r²SCAN predicts that a Ga atom (bonded to 4 O; 3.87 Å from the defect) at interstitial H (charge -1; as a hydroxyl; nearest metals Zn at 2.3 Å, Ga at 2.3 Å, In at 2.6 Å, In at 2.8 Å and In at 2.8 Å) in amorphous InGaZnO4 of low density (4.75 g/cm³) (remark: not checked against measurements; a learned potential made the glass; it may ionize in a larger cell; metals trap two of the electrons, and in HSE06 such forms are almost never as stable as charge +1; includes a lasting rearrangement of the glass; without the cell's charged background, about 0.2 eV higher per unit of positive charge; with the core hole its sign may differ) has a Ga 1s binding energy shift without final-state effects, relative to the Ga average in the defect-free film of 0.43 eV and a Ga 1s BE shift (initial state only, same atom, defective minus pristine) of -0.16 eV.